Simulation summary

Formula; Symmetry; Case; Method; Theoretical smallest direct gap [eV]; experiment
rhombohedral MgPbSSe; R3m; at 6 GPa; PW91; 2.329; -
cubic ordered InSb0.25P0.75; P-43m; in the In4SbAs3 lattice; hybrid DFT (HSE06); 0.549; -
monoclinic GaAlIn3As5; Cm; uniaxial strain ∥ [010]: +1%; HSE06@PBE; 0.812; -
cubic Si3TiO8; P-43m; -; PBE0; 5.062; -
tetragonal PbF4; I4/mmm; -; DFT (LDA); 1.915; -
monoclinic ZrSi2N4; Pm; -; AM05; 2.241; -
InCl; -; sheet; HSE06@PBE; 3.438; -
zinc-blende AlP; F-43m; -; mBJ; 4.228; smallest direct gap 3.6 eV (298 K, at zone centre)
hexagonal TiSiC2; P63mc; under biaxial strain of +1.5% in the (0001) plane; DFT-PBE; 1.053; -
antifluorite Mg2Ge; Fm-3m; -; hybrid DFT (HSE06); 1.754; smallest direct gap 1.64 eV
tetragonal ordered PbS0.2Te0.8; I4/mmm; at 3 GPa; HSEsol; 0.433; -
tetragonal ordered CdSe0.5Te0.5; P-4m2; -; DFT-PBE; 0.422; -
rhombohedral SnCs4GeBr12; R-3m; strained +1.12% in shear between [1-100] and [0001]; DFT-PBEsol; 0.967; -
galena (PbS); Fm-3m; -; DFT-PBE; 0.492; smallest direct gap 0.41 eV (rocksalt, 300 K)
ilmenite-type TiZnO3; R-3; -; HSEsol; 4.696; band gap 3.1 eV
orthorhombic Al4Bi2O9; Pbam; uniaxial strain ∥ [010]: +2%, transverse dimensions constant; DFT-PBE; 2.885; -